[EAM (force field)] Ti4WCu3 (space group P4/mmm), -4.5% biaxial strain in the (100) plane: total energy per atom referenced to zero strain = 22.43 meV atom⁻¹, average in-plane stress (tensile positive) = -4.897 GPa
[PET-OMAD-S (machine-learned potential)] Ba3Mg6Pt3Ag2Au (space group Fmm2), (010) plane strained biaxially by +3%, remaining dimensions unchanged: total energy per atom referenced to zero strain = 14.69 meV atom⁻¹, average in-plane stress (tensile positive) = 3.077 GPa
[rev-vdW-DF2] In2Al2Ga2Te5Se (space group Cm), +1.5% strain applied along the [010] axis: total energy per atom referenced to zero strain = 1.101 meV atom⁻¹, σ_uniaxial (tensile > 0) = 0.770 GPa
[PET-OMat-S+D3(BJ) (machine-learned potential)] C2Cl4N3P (space group Cmcm), -3% strain applied along the [001] axis: total energy per atom referenced to zero strain = 1.654 meV atom⁻¹, σ_uniaxial (tensile > 0) = -1.036 GPa
[rev-vdW-DF2] InB3N2P2 (space group Pmm2), (010) plane strained biaxially by -1.5%: total energy per atom referenced to zero strain = 11.90 meV atom⁻¹, average in-plane stress (tensile positive) = -9.189 GPa
[DFT-PBEsol] trirutile MgBi2O6, -1.5% strain applied along the [110] axis: total energy per atom referenced to zero strain = 2.426 meV atom⁻¹, σ_uniaxial (tensile > 0) = -3.719 GPa
[DFT-r2SCAN] Tl2Cu2ZrSe4 (space group C2/m), -0.5% biaxial strain in the (001) plane: total energy per atom referenced to zero strain = 0.388 meV atom⁻¹, average in-plane stress (tensile positive) = -0.443 GPa
[GAM] In5GaN2As4 (space group Cm), (010) plane strained biaxially by -3%, remaining dimensions unchanged: total energy per atom referenced to zero strain = 19.27 meV atom⁻¹, average in-plane stress (tensile positive) = -4.234 GPa
[MACE-MPA-0 (machine-learned potential)] Ir3Si2 (space group P-3m1), (0001) plane strained biaxially by +2%: total energy per atom referenced to zero strain = 11.58 meV atom⁻¹, average in-plane stress (tensile positive) = 6.437 GPa
[MACE-MPA-0 (machine-learned potential)] RbCuMnTe2 (space group I-4m2), -2.4% strain applied along the [001] axis: total energy per atom referenced to zero strain = 1.331 meV atom⁻¹, σ_uniaxial (tensile > 0) = -0.582 GPa
[DFT-PBEsol] CaCdNb4O12 (space group C2/m), under uniaxial strain of -1.5% in the [010] direction, other dimensions fixed: total energy per atom referenced to zero strain = 2.777 meV atom⁻¹, σ_uniaxial (tensile > 0) = -4.158 GPa
[MACE-MPA-0 (machine-learned potential)] Ag2ZnSiS4 (space group Pc), +1% strain applied along the [001] axis: total energy per atom referenced to zero strain = 0.313 meV atom⁻¹, σ_uniaxial (tensile > 0) = 0.475 GPa
[EAM (force field)] TiCu2 (space group Cmcm), under uniaxial strain of +1.5% in the [001] direction, other dimensions fixed (remark: doubtful: it relaxed to a cell whose proportions differ from the given one's by over 8%): total energy per atom referenced to zero strain = 1.905 meV atom⁻¹, σ_uniaxial (tensile > 0) = 2.821 GPa
[DFT-PBEsol] PbGe4SiN8 (space group I-4), +1.6% strain applied along the [001] axis: total energy per atom referenced to zero strain = 1.098 meV atom⁻¹, σ_uniaxial (tensile > 0) = 2.010 GPa
[PET-OMat-S (machine-learned potential)] Nb2CoIrNi8 (space group P-4m2), +1.6% strain applied along the [100] axis: total energy per atom referenced to zero strain = 2.698 meV atom⁻¹, σ_uniaxial (tensile > 0) = 4.355 GPa
[PET-OMat-S (machine-learned potential)] Hf3TiFe8 (space group R3m), (10-10) plane strained biaxially by +1.5%: total energy per atom referenced to zero strain = 4.339 meV atom⁻¹, average in-plane stress (tensile positive) = 3.433 GPa
[PET-MAD-S 1.6+D3(BJ) (machine-learned potential)] Mg2Cd3Se3Te2 (space group R3m), -3% biaxial strain in the (10-10) plane: total energy per atom referenced to zero strain = 11.07 meV atom⁻¹, average in-plane stress (tensile positive) = -1.949 GPa
[SevenNet-0 (machine-learned potential)] ZrSnSe2S2 (space group P-4), +0.8% biaxial strain in the (110) plane: total energy per atom referenced to zero strain = 0.215 meV atom⁻¹, average in-plane stress (tensile positive) = 0.136 GPa
[PET-OMat-S (machine-learned potential)] TbPtC2 (space group Amm2), -1% strain applied along the [100] axis: total energy per atom referenced to zero strain = 0.705 meV atom⁻¹, σ_uniaxial (tensile > 0) = -1.601 GPa
[MACE-MPA-0 (machine-learned potential)] Pd2Pt7AuAg (space group Cm), (010) plane strained biaxially by -0.5%: total energy per atom referenced to zero strain = 0.370 meV atom⁻¹, average in-plane stress (tensile positive) = -0.771 GPa
[MACE-MPA-0 (machine-learned potential)] Eu3SnZnTe5 (space group R3m), +1.5% biaxial strain in the (0001) plane: total energy per atom referenced to zero strain = 2.530 meV atom⁻¹, average in-plane stress (tensile positive) = 0.819 GPa
[DFT-PBEsol] Cd5HgS3Te3 (space group Cm), (001) plane strained biaxially by +1.6%, remaining dimensions unchanged (remark: doubtful: two programs disagree under PBEsol): total energy per atom referenced to zero strain = 4.304 meV atom⁻¹
[PET-MAD-S 1.6 (machine-learned potential)] BaAg2As2 (space group I4/mmm), +0.8% uniaxial strain along [001]: total energy per atom referenced to zero strain = 0.255 meV atom⁻¹, σ_uniaxial (tensile > 0) = 0.458 GPa
[DFT-PBEsol] NaLiV2Se3S (space group C2/m), (001) plane strained biaxially by +3%, remaining dimensions unchanged: total energy per atom referenced to zero strain = 14.99 meV atom⁻¹, average in-plane stress (tensile positive) = 4.409 GPa
[MACE-MPA-0 (machine-learned potential)] UAuCu4 (space group F-43m), +2.4% strain applied along the [001] axis (remark: not the ground state): total energy per atom referenced to zero strain = 2.941 meV atom⁻¹, σ_uniaxial (tensile > 0) = 2.496 GPa
[PET-OMat-S (machine-learned potential)] Co2HfSi2 (space group I4/mmm), +2% uniaxial strain along [110]: total energy per atom referenced to zero strain = 4.520 meV atom⁻¹, σ_uniaxial (tensile > 0) = 5.266 GPa
[DFT-PBEsol] scheelite-type CaMoO4 (space group I41/a), +2% biaxial strain in the (001) plane: total energy per atom referenced to zero strain = 4.544 meV atom⁻¹, average in-plane stress (tensile positive) = 2.983 GPa
[r2SCAN+SOC] L10 AuCu, (100) plane strained biaxially by -3% (remark: doubtful): total energy per atom referenced to zero strain = 6.670 meV atom⁻¹
[PET-OMAD-S (machine-learned potential)] Ba2Au2Zn (space group C2/m), +1.6% biaxial strain in the (001) plane, other dimensions held: total energy per atom referenced to zero strain = 3.662 meV atom⁻¹, average in-plane stress (tensile positive) = 1.225 GPa
[rev-vdW-DF2] TiSe2 (space group P63mc), +1.6% biaxial strain in the (0001) plane, other dimensions held: total energy per atom referenced to zero strain = 3.780 meV atom⁻¹, average in-plane stress (tensile positive) = 1.938 GPa
[MACE-MPA-0 (machine-learned potential)] TiNb5NiPt (space group Pmm2), (100) plane strained biaxially by -0.75%: total energy per atom referenced to zero strain = 2.225 meV atom⁻¹, average in-plane stress (tensile positive) = -2.872 GPa
[Tersoff (force field)] BeO (space group P42/mnm), (001) plane strained biaxially by -0.5%: total energy per atom referenced to zero strain = 0.750 meV atom⁻¹, average in-plane stress (tensile positive) = -3.001 GPa